DFT results

[rev-vdW-DF2] amorphous SiO2 with 4.1 Si-CH3 per nm², band of the rock of CH3 bonded to Si (mixed with the motion of the slab's own bonds; the higher in wavenumber of 2 such; 10 modes per cell), 1.5 nm² cell (remark: such values missed their lab check in r2SCAN+rVV10; one small patch, and a learned potential made the glass; less sure, as it couples to atoms that were held): harmonic wavenumber (intensity-weighted mean) = 799 cm-1